Computed values

(100)-oriented MgGe₂O₅ surface (Cmcm)
functional: r2SCAN
specific surface energy: 0.90 J m-2

(010)-oriented TiAsTe surface (Immm)
functional: PBEsol
specific surface energy: 0.71 J m-2

(20-1)-oriented Ti₂CuSi₂ surface (C2/m)
functional: r2SCAN
specific surface energy: 1.85 J m-2

(101)-oriented Be₂SnGeP₄ surface (I-4)
functional: r2SCAN+rVV10
specific surface energy: 1.20 J m-2